compound & space group & functional & bulk modulus [GPa] & experiment \\
\hline
V$_{7}$Ge & Pm-3 & DFT (PBEsol) & 198 & - \\
Ta$_{3}$Ti$_{4}$Nb$_{2}$ & P-3m1 & SevenNet-l3i5 (machine-learned potential) & 144 & - \\
Co$_{5}$RhMo$_{2}$ & Amm2 & PET-OMat-S (machine-learned potential) & 232 & - \\
NiPtRu$_{4}$ & P3m1 & PET-OMat-S (machine-learned potential) & 267 & - \\
LuLiF$_{4}$ & P2/c & SevenNet-0+D3(BJ) (machine-learned potential) & 91 & LuLiF4 (tetragonal I4_1/a, I41/a): bulk modulus 85 GPa (Birch-Murnaghan fit to experimental P-V data) \\
In$_{2}$Mg$_{3}$O$_{6}$ & R3m & HSE06 hybrid DFT & 138 & - \\
SnSc$_{3}$P$_{2}$ & P6$_{3}$/mmc & HISS & 91 & - \\
MgAg2HfSe4 & I-4 & PET-OMat-S (machine-learned potential) & 45 & - \\